DFT results

InCuSnS3 (space group Ama2) was studied in r2SCAN, where its calculated bandgap energy equals 1.0 eV.

Within HSE06, a (100) slab of ordered In0.2Ga0.8As (space group I-4m2) (8.1 Å film) is found to have a calculated bandgap energy of 1.6 eV. Experimentally, In0.2Ga0.8As (alloy, F-43m) has a band gap of 1.13 eV (film, 300 K, direct; epitaxial single crystal on (100) GaAs, n = 1e17-1e18 cm-3, electroreflectance).

A (110) slab of RbAlO2 (space group I-42d) (15.8 Å film) was studied in HSE06, where its calculated bandgap energy equals 4.4 eV.

Within PBEsol, a (110) slab of MgRuCoGe (space group F-43m) (6.3 Å film) is found to have a calculated bandgap energy of 0.0 eV.

Within HSE06, CaMgAuIn (space group C2/m) is found to have a calculated bandgap energy of 0.0 eV.

Within SOGGA11, V3WRh8 (space group C2/m) is found to have a calculated bandgap energy of 0.0 eV.

A (110) slab of ordered Ba0.5Sr0.25Ca0.25 (space group F-43m) (16.6 Å film) was studied in LDA, where its calculated bandgap energy equals 0.0 eV.

Within r2SCAN, the (100) surface of Sr3SiCl2 (space group Immm) (12.2 Å film) is found to have a calculated bandgap energy of 0.3 eV.

The (100) surface of BaIrCu (space group C2/m) (15.9 Å film) was studied in r2SCAN, where its calculated bandgap energy equals 0.0 eV.

Within rMS-RPBEl, PdPtSe4 (space group P21/c) is found to have a calculated bandgap energy of 0.0 eV.

Within BEEF-vdW, a 2D sheet of HfV2SnS8 (space group Pm) (2 layers) is found to have a calculated bandgap energy of 0.0 eV.

A (10-10) film of CsBr (about 13 Å thick, with Rb for the outermost Cs) was studied in HSEsol, where its calculated bandgap energy equals 5.0 eV.

Within HSE06, LaY4P5 (space group Immm) is found to have a calculated bandgap energy of 0.0 eV.

Within HSE12s, a (010) slab of IrNi5Zn6 (space group Cmmm) (6.1 Å film) is found to have a calculated bandgap energy of 0.0 eV.

A (100) slab of Ba2CaS3 (space group Immm) (8.6 Å film) was studied in LDA, where its calculated bandgap energy equals 2.1 eV.

Within HSE06, a (110) slab of Fe3Pt2Ni (space group P4/mmm) (3.7 Å film) is found to have a calculated bandgap energy of 0.0 eV.